{"compound": "trigonal BaBr6Ca2", "space_group": "P-31m", "method": "DFT-LDA", "hole mass (harmonic mean over directions) [m_e]": 1.237}
{"compound": "monoclinic Na2S2Se2SnZn", "space_group": "C2", "method": "TASK", "hole mass (harmonic mean over directions) [m_e]": 1.694}
{"compound": "orthorhombic AgCNTe", "space_group": "Pnnm", "method": "WC", "hole mass (harmonic mean over directions) [m_e]": 0.465}
{"compound": "monoclinic AsIS", "space_group": "P21/m", "method": "PBEsol+D3(BJ)", "hole mass (harmonic mean over directions) [m_e]": 0.551}
{"compound": "monoclinic BeP2Sb2Si2Zn", "space_group": "C2", "method": "HSE06 hybrid DFT", "hole mass (harmonic mean over directions) [m_e]": 0.209, "energy of mixing from BeZnSi2P4 and BeZnSi2Sb4 in the I-4 structure [meV/atom]": 82.28}
{"compound": "orthorhombic Br3ClCs2Hg", "space_group": "Immm", "method": "r2SCAN meta-GGA", "hole mass (harmonic mean over directions) [m_e]": 0.679}
{"compound": "PNSe", "space_group": "P32", "method": "DFT-LDA", "hole mass (harmonic mean over directions) [m_e]": 0.773, "shear modulus (Hill average) [GPa]": 31.83, "Young's modulus (Hill average) [GPa]": 78.20, "elastic constant C11 [GPa]": 79.49, "elastic constant C12 [GPa]": 26.17}
{"compound": "monoclinic Ca4CdCuO6", "space_group": "C2/m", "method": "r2SCAN meta-GGA", "remark": "doubtful", "hole mass (harmonic mean over directions) [m_e]": 1.785}